At the DFT (PBEsol) level, PtNbSi(110) surface in Pnma (9.8 Å film) shows a work function of 4.48 eV. At the HSE06 hybrid DFT level, Y_{Ca} (site 1 of 2) in GaInCa2N2 in P4mm (1 in 8) (remark: doubtful) shows a density of states within about 0.4 eV of the Fermi level of 0.082 states/eV per atom. According to PBEsol+D3, AlGa2As3(100) surface in C2 (18.0 Å film) has an ionization potential of 4.97 eV. At the TM level, TiNi4Cu in F-43m shows a density of states within about 0.4 eV of the Fermi level of 0.732 states/eV per atom. At the rev-vdW-DF2+U level, the (100) surface of rutile CrO2 in P42/mnm (11.0 Å film) shows a density of states within about 0.2 eV of the Fermi level of 0.252 states/eV per atom, a spin polarisation near the Fermi level of 100 % and a largest spin moment on one atom of 2.511 μB. At the rev-vdW-DF2 level, Zn_{Al} in AlGaCa2 in Cmcm (1 in 8) shows a density of states within about 0.4 eV of the Fermi level of 0.597 states/eV per atom. At the HSE06 hybrid DFT level, Cu5PdY6(010) surface in Cmmm (21.8 Å film) shows a calculated band gap of 0.00 eV. According to MACE-MPA-0 (machine-learned potential), Va_{V} (q = 0) (11-fold site) in V6HfP4 in P-6m2 (33-atom cell, from the pure elements) has a formation energy of 2.13 eV. According to r²SCAN+rVV10, HNiOCl(11-20) surface in P63mc (5.0 Å film) has an ionization potential of 6.53 eV. At the optB88-vdW level, Cd_{Al} in AlPd3Pt4 in C2/m (1 in 4) (remark: doubtful: it includes the strain energy of another functional's geometry) shows a substitution energy of 2.24 eV. At the r2SCAN meta-GGA level, Al5As2Sb3 in R3m shows a volume of 26.8 Å³ per atom. According to BEEF-vdW, Fe3Ta2La(101) surface in P4/mmm (11.6 Å film) has a density of states within about 0.2 eV of the Fermi level of 1.024 states/eV per atom.